* Nb3Se2 (I4/mmm): rev-vdW-DF2 equilibrium crystal shape (ECS) elongation 1, flatness of the minimum-surface-energy crystal shape 5.31, dominant facet family's share of the equilibrium crystal shape (ECS) area 72 %, mean specific surface energy of the Wulff polyhedron 0.53 J/m^2, formation energy of a 5-nanometer particle -0.493 eV per atom, Wadell sphericity of the Wulff polyhedron 0.61
* TaNiAs2 (Pnma, orthorhombic): r²SCAN shear modulus μ 66 GPa, modulus of elasticity 174 GPa